{"formula": "SrAlBi", "sg": "Pnma, orthorhombic", "xc": "r2SCAN+rVV10", "bulk modulus [GPa]": 37}
{"formula": "C2H8ClN5O", "sg": "P-1", "xc": "r2SCAN+rVV10", "energy of formation [eV per atom]": -0.34}
{"formula": "Ba2CuO2F2", "sg": "I4/mmm, tetragonal", "xc": "HSE06", "calculated least direct gap [eV]": 3.53}
{"formula": "Y5Fe", "sg": "C2/m", "xc": "r2SCAN", "remark": "metallic, and in good metals electrons carry most of the heat", "bulk over shear modulus": 1.61, "longitudinal sound speed [km/s]": 4.10, "transverse sound speed [km/s]": 2.39, "mean sound speed [km/s]": 2.65, "Debye temperature [K]": 256, "minimum lattice thermal conductivity [W/(m K)]": 0.52}
{"formula": "Hf2ZrGeO8", "sg": "I-42m", "xc": "r2SCAN", "bulk over shear modulus": 5.01, "longitudinal sound speed [km/s]": 5.86, "transverse sound speed [km/s]": 2.33, "mean sound speed [km/s]": 2.64, "Debye temperature [K]": 355, "minimum lattice thermal conductivity [W/(m K)]": 1.2}
{"formula": "C15H15NO", "sg": "P21", "xc": "r2SCAN+rVV10", "mean Bader charge (C) [e]": 0.03, "mean Bader charge (H) [e]": 0.12, "mean Bader charge (O) [e]": -1.20, "mean Bader charge (N) [e]": -1.04}
{"formula": "Au6ZnGa", "sg": "P-1, triclinic", "xc": "r2SCAN", "states at Fermi level with spin-orbit coupling [per eV per atom]": 0.27}
{"formula": "TiV2Rh9", "sg": "P4/mmm, tetragonal", "xc": "r2SCAN", "permittivity at 633 nm (ε1)": -2.8, "permittivity at 633 nm (ε2)": 65}
{"formula": "NaSrPS4", "sg": "P2_1/m, monoclinic", "xc": "r2SCAN+rVV10", "electron density of states mass [m_e]": 0.96, "effective density of conduction states at 300 K [per cm³]": 2.4e+19, "distance to the next conduction band [eV]": 0.48, "hole mass [m_e]": 1.1, "hole density of states mass [m_e]": 3.4, "effective density of valence states at 300 K [per cm³]": 1.5e+20}
{"formula": "UI3Cl", "sg": "C2/m, monoclinic", "xc": "r2SCAN+rVV10 shifted to the HSE06 gap", "calculated onset above band gap [eV]": 0.23, "onset of direct absorption at 10 per μm [eV]": 3.08, "direct absorption at 589 nm [per μm]": 0.11, "efficiency of an ideal solar cell 0.5 μm thick by direct absorption [%]": 16.7}
{"formula": "CsZnCl3", "sg": "C2/m, monoclinic", "xc": "r2SCAN+rVV10", "volume [Å³ per atom]": 29.9}
{"formula": "Ba2ZnTeSe5", "sg": "Cmc2_1, orthorhombic", "xc": "r2SCAN+rVV10", "mean Bader charge (Ba) [e]": 1.45, "mean Bader charge (Zn) [e]": 0.78, "mean Bader charge (Te) [e]": 0.92, "mean Bader charge (Se) [e]": -0.92}
{"formula": "Th2Ni7", "sg": "R-3m, rhombohedral", "xc": "r2SCAN", "log moment slope with log volume": 5.12, "hydrostatic bulk modulus [GPa]": 156}
{"formula": "Mn3O2(BO3)", "sg": "Pbam, orthorhombic", "xc": "r2SCAN+U", "distance to the next valence band of its spin [eV]": 0.00}
{"formula": "C20H24Cl2N8Ru", "sg": "I4, tetragonal", "xc": "r2SCAN+rVV10", "volume [Å³ per atom]": 9.9}
{"formula": "Tl2MoI2Cl4", "sg": "C2/m, monoclinic", "xc": "HSE06", "sizes of the largest moments within atomic spheres (Mo) [μB]": 1.37}
{"formula": "Ag4BiP10", "sg": "R3m, rhombohedral", "xc": "r2SCAN", "states at the Fermi level [per eV per atom]": 0.17}
{"formula": "NiSe2", "sg": "P-3m1", "xc": "r2SCAN+rVV10", "width of hyperbolic range [eV]": 0.00, "mean interband ε2 from 800 to 2500 nm": 34}
{"formula": "C2H5KN3O4PS", "sg": "P-1, triclinic", "xc": "r2SCAN+rVV10", "elastic constant (C44) [GPa]": 9.2, "elastic constant (C55) [GPa]": 10.2, "elastic constant (C66) [GPa]": 16.4, "elastic constant (C14) [GPa]": 1.0, "elastic constant (C15) [GPa]": 0.2, "elastic constant (C16) [GPa]": 11.4}
{"formula": "Zr4In5Ga2", "sg": "P2/m, monoclinic", "xc": "r2SCAN", "interband ε2 (0.5 eV)": 32, "interband ε2 (0.75 eV)": 31, "interband ε2 (1 eV)": 39, "interband ε2 (1.25 eV)": 35, "interband ε2 (1.5 eV)": 30, "interband ε2 (2 eV)": 24}
{"formula": "Al8SiO14", "sg": "Pmc2_1, orthorhombic", "xc": "r2SCAN", "distance to the next valence band [eV]": 0.00}
{"formula": "Pt6InAs", "sg": "P4/mmm", "xc": "r2SCAN", "permittivity at 633 nm (ε1)": 3.3, "permittivity at 633 nm (ε2)": 33}
{"formula": "GdYH2Br4", "sg": "P-6m2, hexagonal", "xc": "r2SCAN+rVV10", "Curie Weiss temperature [K]": -18}
{"formula": "Ti6NiIn2", "sg": "P-62m, hexagonal", "xc": "r2SCAN", "Curie Weiss temperature [K]": -394}
{"formula": "Ba2Ti3Nb4O18", "sg": "P2_1/c, monoclinic", "xc": "HSE06", "calculated band gap [eV]": 4.35}
{"formula": "Sr3AuSn3Bi2", "sg": "P-62m", "xc": "r2SCAN+rVV10", "nearest neighbours (Au–Sn) [Å]": 2.96, "nearest neighbours (Sr–Au) [Å]": 3.27, "nearest neighbours (Sn–Bi) [Å]": 3.32}
{"formula": "Cs2UI2Br4", "sg": "I4/mmm, tetragonal", "xc": "r2SCAN+U", "other spins edge below the valence band top [eV]": 0.31, "other spins edge above the conduction band bottom [eV]": 1.00}
{"formula": "Ca2FeN2", "sg": "C2/m", "xc": "HSE06", "calculated band gap [eV]": 1.42}
{"formula": "Zr6Al2P", "sg": "P-62m, hexagonal", "xc": "r2SCAN", "colour CIELAB (L*)": 76, "colour CIELAB (a*)": 5, "colour CIELAB (b*)": 10, "colour CIELAB (C*)": 11}
{"formula": "Ti4GeC2As", "sg": "P-6m2, hexagonal", "xc": "r2SCAN", "energy of formation [eV per atom]": -0.95}
{"formula": "Sc5ZrCo6", "sg": "Cmmm, orthorhombic", "xc": "r2SCAN", "bulk modulus [GPa]": 108}
{"formula": "TaMn2Co3", "sg": "Cmmm, orthorhombic", "xc": "r2SCAN", "field gradient Vzz (Ta) [×10²¹ V/m²]": -2.67, "field gradient's asymmetry (Ta)": 0.93, "quadrupole coupling size (Ta) [MHz]": 205, "highest NQR line (Ta) [MHz]": 39.9}